Computed values

DFT-LDA run on Ge2 O5 Sc2 (P-3m1) (remark: doubtful) finished: hole mass (harmonic mean over directions) = 1.835 m_e
r2SCAN meta-GGA run on Al6 As2 P1 Sb3 (P3m1) finished: hole mass (harmonic mean over directions) = 0.291 m_e
r2SCAN meta-GGA run on ZrS2 (Pca21), -1.5% uniaxial strain along [100] finished: hole mass (harmonic mean over directions) = 0.465 m_e, energy relative to the unstrained cell = 2.226 meV/atom, uniaxial stress, positive in tension = -2.360 GPa
GLLB-SC run on Be1 Pb2 S2 Se1 (P3m1) finished: hole mass (harmonic mean over directions) = 0.678 m_e
GGA-PBE run on Sc2InAlN4 (C2/m), +0.8% uniaxial strain along [100] (remark: doubtful: the k-points may have missed a band edge, or a crossing of bands) finished: hole mass (harmonic mean over directions) = 0.733 m_e
GGA-PBE run on Al2 Ga1 N3 (P3m1), +1.5% equibiaxial strain in (10-10) (remark: doubtful) finished: hole mass (harmonic mean over directions) = 0.545 m_e
GGA-PBEsol run on BaCaMg4P4 (P2/m), +1% biaxial strain in the (100) plane finished: hole mass (harmonic mean over directions) = 0.330 m_e, energy relative to the unstrained cell = 1.724 meV/atom, mean in-plane stress, positive in tension = 1.224 GPa
PBE+D3(BJ) run on W3MoS8 (P-6m2) finished: hole mass (harmonic mean over directions) = 0.668 m_e
r2SCAN meta-GGA run on Ba2 O6 Pb1 Zr1 (Fm-3m), +0.75% equibiaxial strain in (111) (remark: doubtful) finished: hole mass (harmonic mean over directions) = 1.313 m_e
vdW-DF run on Br1 Cs2 I5 Ti1 (I4mm) (remark: doubtful) finished: hole mass (harmonic mean over directions) = 0.905 m_e
PBE+D3(BJ) run on Cd2 Mg1 O4 Sn1 (Amm2), under uniaxial strain of +2% in the [010] direction finished: hole mass (harmonic mean over directions) = 0.726 m_e, energy relative to the unstrained cell = 0.511 meV/atom, uniaxial stress, positive in tension = 1.116 GPa
rev-vdW-DF2 run on WMoO6, sheet, +1% uniaxial strain along a shortest lattice vector finished: hole mass (harmonic mean over directions) = 1.138 m_e, energy relative to the unstrained cell = 0.991 meV/atom, uniaxial stress, positive in tension = 1.736 N/m
GGA-PBEsol run on anatase HfO2 (I41/amd) (remark: doubtful) finished: hole mass (harmonic mean over directions) = 1.066 m_e
revPBE run on Se1 Sn1, sheet, isotropic in-plane strain of -2% (remark: doubtful: the cell's symmetry or starting geometry may have kept it from a lower structure) finished: hole mass (harmonic mean over directions) = 0.105 m_e, energy relative to the unstrained cell = 9.389 meV/atom, mean in-plane stress, positive in tension = -0.441 N/m
r2SCAN meta-GGA run on B3 P1 Sb2 (P3m1) finished: hole mass (harmonic mean over directions) = 0.220 m_e
GGA-PBE run on Sc2Se2Te, sheet, +0.75% biaxial strain in its plane finished: hole mass (harmonic mean over directions) = 0.280 m_e, energy relative to the unstrained cell = 0.837 meV/atom, mean in-plane stress, positive in tension = 0.721 N/m
GGA-PBEsol run on Ag1 Li7 O4 (Cm), in the NaLi7O4 lattice (remark: doubtful) finished: hole mass (harmonic mean over directions) = 3.825 m_e
GLLB-SC run on Hf1 O8 Sn3 (C2/m) finished: hole mass (harmonic mean over directions) = 1.753 m_e
GGA-PBEsol run on antifluorite Rb2O (remark: doubtful) finished: hole mass (harmonic mean over directions) = 3.037 m_e
DFT-LDA run on C1 O6 Sn2 (C2) (remark: doubtful) finished: hole mass (harmonic mean over directions) = 5.110 m_e
GGA-PBEsol run on YLuTa2O8 (P2) finished: hole mass (harmonic mean over directions) = 1.893 m_e
rev-vdW-DF2 run on SnZnO2 (Cmc21), at 1 GPa finished: hole mass (harmonic mean over directions) = 0.669 m_e
GLLB-SC run on Zn2SSe (P-4m2) finished: hole mass (harmonic mean over directions) = 0.333 m_e
SCAN run on chalcopyrite LiInSe2 (I-42d) finished: hole mass (harmonic mean over directions) = 0.477 m_e